Within r2SCAN+rVV10, AlCo7Si8 [P1] (middle pair) (remark: doubtful: it includes the strain energy of another functional's geometry) is found to have a defect–defect interaction energy (negative if attractive) of 0.167 eV.
Rb4TeSSe4 [Cm] was studied in PET-OMat-S (machine-learned potential), where its formation enthalpy equals -0.80 eV atom⁻¹.
Within DFT-PBEsol, the (010) facet of monoclinic RaN2 [C2/c, No. 15] (thickness t = 6.7 Å) is found to have a density of states N(E) averaged over approximately EF ± 0.2 eV of 0.641 states/eV per atom.
A (010) film of Mn2Ag2AlS6 (about 10 Å thick (on the ordered crystal's own axes), with Se for the outermost S) was studied in DFT-PBEsol, where its average nearest-neighbor distance ⟨dNN⟩ equals 2.298 angstrom, its separation of the outermost nuclei along the surface normal equals 9.037 angstrom and its distance from a substituted site to the nearest host atom in the film equals 2.325 angstrom.